{"compound": "(101) surface of α-cristobalite SiO₂ with 4.9 Q³ silanols/nm²", "system": "band of the bend of CH bonded to two C and Ru (the 6th highest in wavenumber of 8 such; one mode per cell) at the reacting site after the step Ru(chd)(CO)3 → Ru(chd)(CO)2* + CO (chd = 1,3-cyclohexadiene), 1.6 nm² cell", "method": "r2SCAN+rVV10", "remark": "not checked against measurements; the product may have lower forms", "infrared intensity I⊥ (per cell, field perpendicular to the surface plane) [km/mol]": 5.1}